First-principles data

Crystal, System, Functional, Remark, Result
clean W(110) surface, "reaction HfI4 → HfI3* + I* at a full inhibitor layer of butanethiol (bound by BuSH → C4H9S* + ½ H2; 6.1 per nm²), 1.48 nm² periodic slab, gas held at 10 Pa", transition-state theory on optB88-vdW//r2SCAN+rVV10, "not checked against measurements; from a constrained structure, not a true saddle; the inhibitors move aside, over an unknown barrier; with estimated vibrations", log10(k/s⁻¹) from the adsorbed state at 250 °C -35.5
α-cristobalite SiO₂(101) surface with a single-silanol density of 4.9 nm⁻², "reaction O-[C3H9Si]* + HfCl4 → O-HfCl3* + [C3H9Si]Cl at a full inhibitor layer of (dimethylamino)trimethylsilane (bound by SiMe3(NMe2) + H* → SiC3H9* + C2H7N; 2.5 per nm²), less one molecule per cell,, 1.63 nm² periodic slab, gas held at 10 Pa", transition-state theory on HSE06-D3(BJ)//r2SCAN+rVV10, not checked against measurements; with estimated vibrations, log10(k/s⁻¹) from the adsorbed state at 250 °C -8.8
amorphous HfO2 with 6.7 OH per nm², "reaction O-H* + Hf(NMe2)4 → O-Hf(NMe2)3* + HNMe2 (Hf(NMe2)4 = tetrakis(dimethylamido)hafnium) at a full inhibitor layer of butyltrihydroxysilane (bound by Si(nBu)(OH)3 + OH* → SiC4H11O3* + H2O; 4.2 per nm²), less one molecule per cell,, 1.19 nm² cell, gas at 10 Pa", transition-state theory on HSE06-D3(BJ)//r2SCAN+rVV10, "not checked against measurements; one patch of a glass that a learned potential made; the inhibitors move aside, over an unknown barrier; the reference layer relaxed to a lower form; with estimated vibrations", log10(k/s⁻¹) from the adsorbed state at 250 °C -21.0
"Si(100)-(2×1), with one Cl on each dimer atom", "reaction Cl* + Si3H8 → SiH3* + SiH2(SiH3)Cl, 1.18 nm² cell, gas at 10 Pa", transition-state theory on HSE06-D3(BJ)//r2SCAN+rVV10, r2SCAN+rVV10 missed its lab check on sticking probabilities; a higher saddle may lie on the way; a lower path may exist; other bonds change too; the saddle covers only part of the step, log10(k/s⁻¹) from the adsorbed state at 250 °C -4.7
clean Cu(111) surface, "reaction [C2HN3]H* + RuO4 → [C2HN3]ORuO2(OH)* at a full inhibitor layer of 1,2,4-triazole (bound by triazole → C2H2N3* + ½ H2; 5.4 per nm²), 1.48 nm² periodic slab, gas held at 10 Pa", transition-state theory on rev-vdW-DF2//r2SCAN+rVV10, "not checked against measurements; from a constrained structure, not a true saddle; with estimated vibrations", log10(k/s⁻¹) from the adsorbed state at 250 °C -0.6
bare Ru(0001), "reaction [C5H14NSi]* + TiBr4 → Br* + [C5H14NSi]TiBr3* at a full inhibitor layer of (dimethylamino)trimethylsilane (bound by SiMe3(NMe2) → SiC5H14N* + ½ H2; 1.9 per nm²), 1.57 nm² cell, gas at 10 Pa", transition-state theory on optB88-vdW//r2SCAN+rVV10, "not checked against measurements; from a constrained structure, not a true saddle; the adsorbed precursor is ionized, so this holds only at about one per cell; the rate leaves out the wait in a deeper state, so may be far too fast; the top may be a constrained point on the way into the layer; with estimated vibrations", log10(k/s⁻¹) from the adsorbed state at 400 °C 11.6
"a-Si₂N₂O with NH₂, OH and NH surface densities of 1.7, 3.4 and 3.4 nm⁻²", "reaction O-H* + MoOCl4 → O-MoCl4(OH)*, 1.18 nm² periodic slab, gas held at 10 Pa", transition-state theory on rev-vdW-DF2//r2SCAN+rVV10, this method missed its lab check on sticking probabilities; a lower path may exist; its edge-sharing tetrahedra may be unusually reactive; one patch of a glass that a learned potential made; the slab has a lower form; with estimated vibrations, log10(k/s⁻¹) from the adsorbed state at 250 °C 2.7
clean TiN (100) facet, "reaction CCTBA → Co2(CO)6* + C6H10* (CCTBA = dicobalt hexacarbonyl tert-butylacetylene) at a full inhibitor layer of butanethiol (bound by BuSH → C4H9S* + ½ H2; 5.6 per nm²), less one molecule per cell,, 1.78 nm² periodic slab, gas held at 10 Pa", transition-state theory on optB88-vdW//r2SCAN+rVV10, "not checked against measurements; a surface atom is drawn up, over an unknown barrier; from a constrained structure, not a true saddle; its electronic state is in doubt; the inhibitors move aside, over an unknown barrier; the reference layer relaxed to a lower form; with estimated vibrations", log10(k/s⁻¹) from the adsorbed state at 250 °C -51.5